DFT results

[TASK] O vacancy near the interface of monoclinic HfO2(001) on amorphous SiO2, interface 1, 0.2 Å deep in the monoclinic HfO2 (remark: one site in one model; shallow levels aren't counted; the defect moves or rebonds away from this site): favoured charge state with the Fermi level at the valence band edge of monoclinic HfO2 = 2 e, stable charge state at E_F = E_CBM of monoclinic HfO2 = -1 e